A nanosheet of WAsBr in P63mc (1L nanosheet) was studied in r²SCAN+D3(BJ), where its cleavage energy Ecl equals 0.62 J/m^2.

Within SevenNet-0+D3(BJ) (machine-learned potential), a nanosheet of MoSTe in P-3m1 (3-layer slab) is found to have a cleavage energy Ecl of 0.65 J/m^2.

A nanosheet of molysite (ferric chloride) in R-3 (1L nanosheet) was studied in rVV10 (remark: not the ground state), where its cleavage energy Ecl equals 0.25 J/m^2.

Within PBE+D3(BJ), a sheet of HfPtSe2Te2 in Pm (1 layer) is found to have a cleavage energy Ecl of 0.52 J/m^2.

Within DFT (LDA), a sheet of α-SnO in P4/nmm (2 layers) is found to have a cleavage energy Ecl of 0.61 J/m^2.

Within PET-MAD-S 1.6+D3(BJ) (machine-learned potential), a nanosheet of Hf3S4Se2 in C2/m (2-layer slab) is found to have a cleavage energy Ecl of 0.35 J/m^2.

Within DFT (LDA), a nanosheet of rhombohedral chromium(III) chloride (1L nanosheet) is found to have a cleavage energy Ecl of 0.24 J/m^2.

Within r²SCAN+rVV10, a nanosheet of MnCrAl2O4Cl4 in Fmm2 (1L nanosheet) is found to have a cleavage energy Ecl of 0.24 J/m^2.

A nanosheet of arsenic (As) in Cmce (3-layer slab) was studied in PBE+D3, where its cleavage energy Ecl equals 0.47 J/m^2.

A nanosheet of hafnium vanadium sulfide (HfVS4) in P2/c (2-layer slab) was studied in PBE+D3(BJ), where its cleavage energy Ecl equals 0.51 J/m^2.

A nanosheet of massicot (lead(II) oxide) (2-layer slab) was studied in PBE+D3, where its cleavage energy Ecl equals 0.35 J/m^2.

A nanosheet of antimony trisulfide (Sb2S3) in R-3m (3-layer slab) was studied in PET-OMAD-S+D3(BJ) (machine-learned potential), where its cleavage energy Ecl equals 0.58 J/m^2.